{"formula": "MgSiO3 post-perovskite(110) surface", "case": "5.2-Å-thick slab", "xc": "r²SCAN", "specific surface energy [J/m^2]": 1.09}
{"formula": "RuCo2CuAl4", "sg": "P4/mmm, no. 123", "case": "gallium at the cobalt position (Ga_Co) (site 1 of 2), 1/8 substitution", "xc": "MACE-MPA-0 (machine-learned potential)", "substitution energy [eV]": 1.43}
{"formula": "Ag5InSn2", "sg": "I4/mmm, no. 139", "case": "cadmium at the indium position (Cd_In), 1/4 substitution", "xc": "r²SCAN", "near-Fermi-level density of states (DOS, window half-width ≈ 0.4 eV) [states/eV per atom]": 0.296}
{"formula": "In3Ga2N5", "sg": "Imm2, no. 44", "case": "neutral vacancy on the indium sublattice (V_In) (site 1 of 2), pure-element reservoirs, 30-atom supercell", "xc": "SevenNet-l3i5 (machine-learned potential)", "formation enthalpy [eV]": 5.98}
{"formula": "ScCrS3", "sg": "R-3, no. 148", "xc": "PBEsol+DMFT", "largest screened d-shell local moment in the paramagnetic phase [μB]": 3.089, "maximum instantaneous local moment of a d shell [μB]": 3.303}
{"formula": "Ca2IrPt3Si4", "sg": "C222", "xc": "r²SCAN+rVV10+SOC", "near-Fermi-level density of states (DOS, window half-width ≈ 0.4 eV) [states/eV per atom]": 0.338}
{"formula": "TiMo2RuN4", "sg": "P-3m1, no. 164", "xc": "AM05", "near-Fermi-level density of states (DOS, window half-width ≈ 0.4 eV) [states/eV per atom]": 0.638}
{"formula": "CoNi2Au6Ga6", "sg": "R3", "xc": "vdW-DF-cx", "remark": "doubtful: it includes the strain energy of another functional's geometry", "mixing enthalpy with respect to P3m1 CoAu2Ga2 and P3m1 NiAu2Ga2 [meV atom⁻¹]": 0.870}
{"formula": "SrIr2Ge2(100) surface", "sg": "I4/mmm, no. 139", "case": "8.4-Å-thick slab", "xc": "rVV10", "near-Fermi-level density of states (DOS, window half-width ≈ 0.2 eV) [states/eV per atom]": 0.397}
{"formula": "SiSn", "sg": "P1, no. 1", "case": "nitrogen at the tin position (N_Sn) (next to 2 Si and 2 Sn), 1/16 substitution", "xc": "GGA-PBEsol", "near-Fermi-level density of states (DOS, window half-width ≈ 0.4 eV) [states/eV per atom]": 0.185}
{"formula": "Fe4Pt5Pd", "sg": "P4/mmm", "case": "Ni substituting for Fe (site 2 of 2), 25% Ni", "xc": "r²SCAN", "near-Fermi-level density of states (DOS, window half-width ≈ 0.4 eV) [states/eV per atom]": 0.794, "degree of spin polarisation around EF [%]": -49.55, "total spin moment per cell [μB]": 12.59, "largest local spin magnetic moment μ_spin [μB]": 3.296}
{"formula": "VPtGa", "sg": "I4mm, no. 107", "xc": "PET-OMat-S (machine-learned potential)", "B0 [GPa]": 175}
{"formula": "scheelite ScVO4", "case": "chromium at the vanadium position (Cr_V), 1/4 substitution", "xc": "r²SCAN", "cell parameter a [angstrom]": 4.841, "lattice constant c [angstrom]": 10.65, "average distance from the dopant site to its 4 nearest neighbors [angstrom]": 1.712, "relative change in mean atomic volume [%]": -0.121}
{"formula": "Fe5NiIr5Ga", "sg": "P1, no. 1", "xc": "GGA-PBEsol", "remark": "not the ground state", "ΔEf [eV per atom]": -0.06}
{"formula": "SrCuGe2", "sg": "P2_1/m, no. 11", "xc": "HSE", "calculated band gap Eg [eV]": 0.00}
{"formula": "TaRh2Al(100) surface", "sg": "I4/mmm, no. 139", "case": "6.1-Å-thick slab", "xc": "GGA-PBEsol", "specific surface energy [J/m^2]": 2.57}
{"formula": "InGa4NAs4", "sg": "R3m, no. 160", "case": "neutral vacancy on the arsenic sublattice (V_As) (site 4 of 4), pure-element reservoirs, 40-atom supercell", "xc": "SCAN+rVV10", "remark": "doubtful: it includes the strain energy of another functional's geometry", "formation enthalpy [eV]": 3.11}
{"formula": "Zn4SnGeO8", "sg": "C2/m, no. 12", "case": "neutral vacancy on the oxygen sublattice (V_O) (next to 1 Ge and 3 Zn), supercell of 28 atoms", "xc": "r²SCAN", "mean outward NN displacement Δr around the defect [angstrom]": 0.119, "largest displacement magnitude among host-lattice atoms [angstrom]": 0.381}
{"formula": "HgPH3", "sg": "P2_1/m, no. 11", "case": "2D form, 1L", "xc": "HSE", "calculated direct gap Eg,dir [eV]": 3.363}
{"formula": "IrPtSn4(101) surface", "sg": "P4/mmm, no. 123", "case": "3.7-Å-thick slab", "xc": "HSE", "remark": "doubtful: it includes the strain energy of another functional's geometry", "specific surface energy [J/m^2]": 0.80}
{"formula": "Cu3Au-type PtCu3", "case": "aluminum at the copper position (Al_Cu), 1/24 substitution", "xc": "r²SCAN+SOC", "substitution energy [eV]": -1.91}
{"formula": "NaAgGa2Se4", "sg": "I-4, no. 82", "xc": "HSE", "remark": "doubtful: the cell and its end members may not have kept one structure", "mixing enthalpy with respect to I-42d AgGaSe2 and I-42d NaGaSe2 [meV atom⁻¹]": 11.11}
{"formula": "Pt2Pd8Bi", "sg": "P-1, no. 2", "case": "neutral vacancy on the platinum sublattice (V_Pt), pure-element reservoirs, 33-atom supercell", "xc": "r²SCAN+SOC", "remark": "doubtful: it includes the strain energy of another functional's geometry", "formation enthalpy [eV]": 1.38}
{"formula": "TaW2Mo2(0001) surface", "sg": "R-3m, no. 166", "case": "4.6-Å-thick slab", "xc": "HSE", "near-Fermi-level density of states (DOS, window half-width ≈ 0.2 eV) [states/eV per atom]": 0.929}